Simulation summary

crystal; space group; case; functional; remark; result
YAlC; Cmcm; Zn substituting for Al, 1 in 12; r2SCAN; -; energy of substitution 0.66 eV
Ti3CrAl2C2; P3m1, #156; substitutional vanadium impurity at the Ti site (site 3 of 3), on 1 of 12 sublattice sites; r2SCAN; -; density of electronic states g(E) within roughly 0.4 eV on either side of the Fermi level 0.490 states/eV per atom
SnGe6Si9; Pm, #6; -; r2SCAN; -; "a-axis length 6.814 Å; lattice constant b 3.941 Å; cell parameter along the c axis 13.04 Å"
K2FeC4O4; Fddd, #70; neutral C self-interstitial (C_i), 44-atom supercell, referenced to the pure elements; OFR2; doubtful: it includes the strain energy of another functional's geometry; formation energy E_f 2.60 eV